At the PBEsol level, a tin substitutional on germanium in Ge1 Ni1 Pd1 (space group P4/nmm) (1-in-8 replacement) shows a substitution energy of 0.63 eV.
According to LDA, Mg substituting for Sn in Ti4C2GeSn (space group P-6m2) (1 in 4) (remark: doubtful: it includes the strain energy of another functional's geometry) has a substitution energy of 0.50 eV.
According to PBEsol, a lead substitutional on aluminum in Al1 Ga1 S2 Se1 (space group Cm) (1-in-6 replacement) (remark: doubtful) has a substitution energy of 2.61 eV.
According to BLYP, a mercury substitutional on indium (site 1 of 5) in Al1 Ba2 In7 (space group C222) (1-in-21 replacement) (remark: doubtful: it includes the strain energy of another functional's geometry) has a substitution energy of -0.62 eV.
According to PBEsol, Re substituting for Cu in T′-La2CuO4 (space group I4/mmm) (1 in 5) has a substitution energy of -0.36 eV.
According to r2SCAN, a zinc substitutional on gallium (site 1 of 3) in Au3 Ga4 Sb1 Sr2 (space group C222) (1-in-12 replacement) has a substitution energy of 0.25 eV.
At the vdW-DF-cx level, an indium substitutional on tin in Ir1 La1 Sn1 (space group P31m) (1-in-9 replacement) (remark: doubtful: it includes the strain energy of another functional's geometry) shows a substitution energy of 0.57 eV.
At the PBEsol level, a molybdenum substitutional on tantalum (site 1 of 3) in In1 Ta5 (space group C2/m) (1-in-20 replacement) shows a substitution energy of -0.06 eV.
According to r2SCAN, a chlorine substitutional on selenium (next to 3 Mg and 3 Sc) in Mg1 Sc1 Se2 (space group P-3m1) (1-in-18 replacement) has a substitution energy of 1.08 eV.
At the N12 level, a zirconium substitutional on indium (site 2 of 6) in In2 N1 P1 (space group P3m1) (1-in-18 replacement) (remark: doubtful: it includes the strain energy of another functional's geometry) shows a substitution energy of -1.60 eV.
According to rev-vdW-DF2, a gold substitutional on tungsten in hexagonal WSi₂ (1-in-9 replacement) (remark: doubtful: it includes the strain energy of another functional's geometry) has a substitution energy of 3.80 eV.
At the r2SCAN+rVV10 level, a rhodium substitutional on tungsten (6-fold site) in alpha-La₂W₂O₉ (1-in-4 replacement) (remark: doubtful: it includes the strain energy of another functional's geometry) shows a substitution energy of 8.33 eV.
At the r2SCAN+D3(BJ)-ATM+SOC level, a bismuth substitutional on hafnium (site 3 of 3) in Hf5 N2 (space group P-1) (1-in-20 replacement) (remark: doubtful: it includes the strain energy of another functional's geometry) shows a substitution energy of 3.83 eV.
According to HSE06, a platinum substitutional on ruthenium in Ba1 In3 Ru1 (space group R-3m) (1-in-7 replacement) has a substitution energy of -0.81 eV.
At the PBEsol level, a silver substitutional on palladium (site 1 of 2) in D022 NbPd₃ (space group I4/mmm) (1-in-27 replacement) shows a substitution energy of 0.92 eV.
According to SOGGA, a chromium substitutional on vanadium in Mo1 Si1 V2 (space group P4₂/mmc) (1-in-16 replacement) (remark: doubtful: it includes the strain energy of another functional's geometry) has a substitution energy of 0.21 eV.